Task: estimate the HSE12 result for a (110) slab of Rb3TaSe2Po2 (space group Fmm2, orthorhombic) (12.7 Å film).
Answer: ionization potential (IP) 5.36 eV

Q: What does r²SCAN give for a Ga-on-Zn substitution (14-fold site) in intermetallic Y4FeZn3 (space group P4/mmm, tetragonal) (1 in 12)?
A: The electronic density of states near the Fermi level (within about 0.4 eV) is 0.818 states/eV per atom, the spin polarisation near the Fermi level is -18.43 % and the max. atomic spin moment ms is 2.759 Bohr magnetons.

Task: estimate the DFT-LDA result for a neutral Cu vacancy in intermetallic ZrCu2Zn (space group Fm-3m, cubic) (32-atom cell).
Answer: electronic density of states near the Fermi level (within about 0.4 eV) 0.448 states/eV per atom

Q: What does HSE give for a neutral Cd-on-Zn antisite in Mg2CdZnTe4 (space group Amm2) (48-atom cell)?
A: The average outward breathing displacement of the defect's nearest neighbours is 0.143 Å and the greatest distance moved by any host atom is 0.146 Å.

Q: What does r²SCAN+SOC give for neutral antisite Pd on the Ca sublattice in Ca2RhPdN (calcium rhodium palladium nitride) (space group P4/mmm, tetragonal) (40-atom cell)?
A: The electronic density of states near the Fermi level (within about 0.4 eV) is 0.417 states/eV per atom.

Q: What does GGA-PBEsol give for intermetallic Ru2CoAl3 (space group P4/nmm, tetragonal)?
A: The bulk modulus B is 210 GPa.

Task: estimate the MACE-MPA-0+D3(BJ) (machine-learned potential) result for InGa5Te3Se3 (space group Cm, monoclinic) (remark: without LO-TO splitting).
Answer: top zone-centre optical mode 259 cm^-1

Q: What does MACE-MPA-0 (machine-learned potential) give for a neutral In vacancy (site 2 of 2) in ScInO3 (space group R3) (40-atom cell, from the pure elements)?
A: The formation energy E_f is 6.21 eV.

Q: What does r²SCAN give for a (110) slab of intermetallic TiPdCuIn (space group F-43m, cubic) (11.1 Å film)?
A: The WF is 4.39 eV.

Task: estimate the r²SCAN result for a (11-20) slab of RbScTe2 (rubidium scandium telluride) (space group P6_3/mmc, hexagonal) (8.5 Å film).
Answer: ionization potential (IP) 4.51 eV

Q: What does AM05 give for a (110) slab of intermetallic La4YGa5 (space group P4/mmm, tetragonal) (5.2 Å film)?
A: The WF is 2.18 eV.

Q: What does r²SCAN+SOC give for neutral antisite Ag on the Al sublattice (site 2 of 2) in intermetallic Ag2Al (space group P-62m, hexagonal) (27-atom cell, Al-rich) (remark: doubtful: it includes the strain energy of another functional's geometry)?
A: The formation energy E_f is -0.09 eV.

Task: estimate the r²SCAN result for a 2D slab of CBiO3.
Answer: ionization potential (IP) 5.63 eV

Task: estimate the GGA-PBEsol result for Mn3NiSe6 (manganese nickel selenide) (space group R-3, rhombohedral).
Answer: electronic density of states near the Fermi level (within about 0.4 eV) 0.681 states/eV per atom, spin polarisation near the Fermi level -14.96 %, max. atomic spin moment ms 2.813 Bohr magnetons and mixing enthalpy with respect to R-3 Ni2Se3 and R-3 Mn2Se3 -14.59 meV atom⁻¹

Task: estimate the r²SCAN result for a neutral Co-on-Ta antisite in TaCo7 (space group Fm-3m) (32-atom cell, Ta-rich).
Answer: formation energy E_f -0.44 eV

Q: What does MS1 give for Mg2ZnO3 (magnesium zinc oxide) (space group P4/nmm, tetragonal)?
A: The calculated bandgap is 2.60 eV.

Task: estimate the DFT-LDA result for ScBiO3 (scandium bismuth oxide) (space group Pnma, orthorhombic).
Answer: calculated bandgap 2.89 eV

Q: What does HSE give for a Hg-on-Zn substitution in ordered Cs2Cd0.5Zn0.5Pb (space group C2/m, monoclinic) (1 in 4)?
A: The calculated widest gap in the density of states around EF is 0.679 eV and the calculated highest occupied to lowest unoccupied eigenvalue gap is 0.679 eV.

Q: What does PET-OMat-S (machine-learned potential) give for Ni7PtSi4 (nickel platinum silicide) (space group I-42m, tetragonal)?
A: The heat of formation is -0.44 eV atom⁻¹.

Q: What does HISS give for a (100) slab of TiNb3C2N2 (space group I4/mmm, tetragonal) (10.9 Å film)?
A: The WF is 3.40 eV.

Q: What does r²SCAN+rVV10 give for a Fe-on-Al substitution in 2H-CuAlO2 (1 in 8)?
A: The net spin magnetic moment per cell is 5 Bohr magnetons and the max. atomic spin moment ms is 3.998 Bohr magnetons.

Task: estimate the GGA-PBEsol result for the (110) surface of MgSc2Ir (space group Fm-3m) (7.0 Å film).
Answer: WF 3.98 eV

Q: What does r²SCAN give for a P-on-O substitution (site 2 of 4) in mullite-type Bi2Al4O9 (1 in 18)?
A: The net spin magnetic moment per cell is 1 Bohr magnetons and the max. atomic spin moment ms is 0.444 Bohr magnetons.

Task: estimate the HSE result for a (010) slab of intermetallic SrAg2InGa (space group Imm2, orthorhombic) (6.7 Å film).
Answer: electronic density of states near the Fermi level (within about 0.2 eV) 0.357 states/eV per atom